1. argutite (GeO<sub>2</sub>), Al<sub>Ge</sub>–Sb<sub>Ge</sub>, charge 0, atom: Sb with 6 O at 1.93 to 1.97 Å, part of the defect: r2SCAN ΔSCF (remark: such values missed their lab check, which had only other elements) Sb 3d XPS chemical shift vs. Sb on the Ge site (q = +1) -0.44 eV, initial-state Sb 3d binding-energy shift with respect to the Sb_Ge defect with charge +1 -0.46 eV, final-state screening term in ΔE<sub>B</sub>(Sb 3d) relative to Sb_Ge(q = +1) 0.02 eV
2. diamond-cubic Ge (Fd-3m), Sb on Ge's site next to interstitial O, at the measured lattice, charge +1, atom: Sb with 4 Ge at 2.58 to 2.63 Å and 1 O at 2.89 Å, part of the defect: PBEsol ΔSCF on r2SCAN geometries (remark: such values missed their lab check, which had only other elements; one k-point can split like atoms by about 0.3 eV) Sb 3d XPS chemical shift vs. Sb on the Ge site (q = +1) -0.13 eV